First-principles data

A Zr-for-U substitution (ZrU) in B3ReU in #194 (substituted fraction x = 1/6) was studied in HSE06 hybrid DFT, where its DOS within ~0.4 eV of EF equals 0.255 states/eV per atom. A S-for-F substitution (SF) in F6Na2Ti in #162 (substituted fraction x = 1/18) was studied in MS0, where its M_tot per cell equals 1 μ_B and its maximum local spin moment equals 0.551 μ_B. A (11-20)-oriented surface of Al5As3Sb2 in #160 (d_slab = 6.2 Å) was studied in HSE06 hybrid DFT, where its ionisation energy equals 5.54 eV. Within HSE06 hybrid DFT, the (11-20) surface of ScTlGeBr6 in P312 (14.0 Å film) is found to have an E_vac − E_CBM of 3.16 eV.